compound & symmetry & system & method & remark & result \\
\hline
PtCoTi$_2$Si$_2$(010) slab & P2$_1$/m, #11 & 7.4 Å thick & DFT (PBE) & - & density of states N(E) averaged over approximately E$_F$ ± 0.2 eV 0.926 states/eV per atom \\
NiCoFe$_2$B$_2$(110) slab & Fmm2, #42 & 3.5 Å thick & DFT (LDA) & - & density of states N(E) averaged over approximately E$_F$ ± 0.2 eV 0.971 states/eV per atom; near-E$_F$ spin polarization -47.90 % \\
D03 triiron silicide(110) slab & - & 7.9 Å thick & DFT (PBE) & - & density of states N(E) averaged over approximately E$_F$ ± 0.2 eV 0.863 states/eV per atom; near-E$_F$ spin polarization -33.71 %; largest local magnetic moment (spin contribution) 2.596 Bohr magnetons \\
AlCu & P4/mmm, #123 & - & RPBE+D3 & - & density of states N(E) averaged over approximately E$_F$ ± 0.2 eV 0.346 states/eV per atom \\
Co$_2$VTiSi$_2$(010) slab & P2$_1$/m, #11 & 3.6 Å thick & DFT (PBE) & - & density of states N(E) averaged over approximately E$_F$ ± 0.2 eV 1.010 states/eV per atom \\
In$_3$Y & - & (111)-oriented slab, ~10 Å thick & DFT (PBEsol) & doubtful & density of states N(E) averaged over approximately E$_F$ ± 0.2 eV 0.483 states/eV per atom \\
Ni2GeSi & Pmc21 & (010) surface, 5.6 Å film & DFT (PBEsol) & - & density of states N(E) averaged over approximately E$_F$ ± 0.2 eV 0.640 states/eV per atom \\
CsK & P4/mmm & (101) surface, 11.7 Å film & DFT (PBE) & - & density of states N(E) averaged over approximately E$_F$ ± 0.2 eV 0.865 states/eV per atom \\
SnCSi$_6$ & R3m, #160 & - & PBEsol+SOC & - & density of states N(E) averaged over approximately E$_F$ ± 0.2 eV 0.107 states/eV per atom \\
GaCuCoAs(010) slab & Pmn2$_1$, #31 & 5.8 Å thick & DFT (r2SCAN) & - & density of states N(E) averaged over approximately E$_F$ ± 0.2 eV 0.667 states/eV per atom \\
PtNi3Al4 & Cmmm & - & DFT (PBEsol) & - & density of states N(E) averaged over approximately E$_F$ ± 0.2 eV 0.372 states/eV per atom \\
InBi (indium bismuthide) & P4/nmm, #129 & (100) surface plane, 12.4 Å thick & DFT (PBEsol) & doubtful & density of states N(E) averaged over approximately E$_F$ ± 0.2 eV 0.570 states/eV per atom \\
ordered Sn$_{0.5}$Ge$_{0.5}$ & P6$_3$mc, #186 & - & DFT (LDA) & doubtful & density of states N(E) averaged over approximately E$_F$ ± 0.2 eV 0.048 states/eV per atom \\
Ru$_2$LaP$_2$ & I4/mmm, #139 & - & PW91 & - & density of states N(E) averaged over approximately E$_F$ ± 0.2 eV 0.545 states/eV per atom \\
WMoN2 & P3m1 & (11-20) surface, 8.7 Å film & DFT (LDA) & - & density of states N(E) averaged over approximately E$_F$ ± 0.2 eV 0.551 states/eV per atom \\
Hf$_4$N$_3$(100) slab & I4/mmm, #139 & 11.2 Å thick & r2SCAN+D3(BJ) & - & density of states N(E) averaged over approximately E$_F$ ± 0.2 eV 0.417 states/eV per atom \\
NiPtGeSi & Pmn21 & (100) surface, 7.1 Å film & DFT (PBEsol) & - & density of states N(E) averaged over approximately E$_F$ ± 0.2 eV 0.420 states/eV per atom \\
L10 GaMn(110) slab & - & 9.4 Å thick & DFT (LDA) & - & density of states N(E) averaged over approximately E$_F$ ± 0.2 eV 0.679 states/eV per atom; near-E$_F$ spin polarization -3.89 %; largest local magnetic moment (spin contribution) 2.514 Bohr magnetons \\
AgAu(10-10) slab & R-3m, #166 & 6.8 Å thick & DFT (PBEsol) & - & density of states N(E) averaged over approximately E$_F$ ± 0.2 eV 0.344 states/eV per atom \\
V$_3$Ga (vanadium-gallium) & Cmmm, #65 & (010) surface plane, 8.3 Å thick & r2SCAN+rVV10 & - & density of states N(E) averaged over approximately E$_F$ ± 0.2 eV 0.933 states/eV per atom \\
CoFeB$_2$(010) slab & Pmc2$_1$, #26 & 3.9 Å thick & DFT (PBEsol) & - & density of states N(E) averaged over approximately E$_F$ ± 0.2 eV 0.931 states/eV per atom; near-E$_F$ spin polarization -78.56 %; largest local magnetic moment (spin contribution) 2.247 Bohr magnetons \\
Ru$_2$LaSi$_2$(100) slab & I4/mmm, #139 & 6.3 Å thick & DFT (r2SCAN) & - & density of states N(E) averaged over approximately E$_F$ ± 0.2 eV 0.593 states/eV per atom \\
IrTe$_2$ (iridium ditelluride) & C2/m, #12 & - & DFT (PBEsol) & - & density of states N(E) averaged over approximately E$_F$ ± 0.2 eV 0.196 states/eV per atom \\
Fe$_2$CaPAs(100) slab & I4mm, #107 & 5.8 Å thick & DFT (PBEsol) & doubtful & density of states N(E) averaged over approximately E$_F$ ± 0.2 eV 0.946 states/eV per atom \\